DFT results

ZrSnS4 (Imma) | MACE-MPA-0+D3(BJ) (machine-learned potential) | formation energy: -1.05 eV per atom
ordered Sc0.75Al0.25N (No. 221) | RPBE | formation energy: -1.44 eV per atom
Fe2P2S3Se3 (No. 8), two-dimensional (2D) nanosheet, 1L | rVV10 | formation energy: -0.12 eV per atom
Ti4N4Cl3Br (No. 42) | PBE+D3(BJ) | formation energy: -1.59 eV per atom
Sn3Ge5S4Se4 (No. 6), two-dimensional (2D) nanosheet, 1L | rev-vdW-DF2 | formation energy: -0.32 eV per atom
WVS4 (P-6m2) | DFT (PBEsol) (remark: doubtful: it includes the strain energy of another functional's geometry) | formation energy: -0.95 eV per atom
NbNBr (No. 156), two-dimensional (2D) nanosheet, 1L | PET-OMAD-S (machine-learned potential) (remark: doubtful: it includes the strain energy of another functional's geometry) | formation energy: -0.78 eV per atom
MnP-type nickel monogermanide | DFT (PBE) (remark: doubtful: it includes the strain energy of another functional's geometry) | formation energy: -0.25 eV per atom
HfSn3S4Se2Te2, sheet | DFT (PBE) | formation energy: -0.50 eV per atom
FePtNi (P3m1) | DFT (PBE) | formation energy: -0.07 eV per atom
AlB3P4 (No. 215) | PET-OMat-S (machine-learned potential) | formation energy: -0.22 eV per atom
InGaSTe (No. 31) | DFT (PBEsol) | formation energy: -0.36 eV per atom